First-principles data

Crystal; Space group; Method; Magnetic moment [μB/atom]
BeN4Na2; Aea2; r²SCAN; 0.00
BaCs2F4Hg2; P-1; r²SCAN+rVV10; 0.00
Al2Si2Sr; P-3m1; r²SCAN+rVV10; 0.00
O2Po; P-3m1; r²SCAN+D4; 0.00
β-HgS; -; r²SCAN+rVV10; 0.00
CaAl2S4; I-4; r²SCAN; 0.00
Na2O8S2; P-1; r²SCAN; 0.00
Al5CuTi2; P4/mmm; r²SCAN; 0.00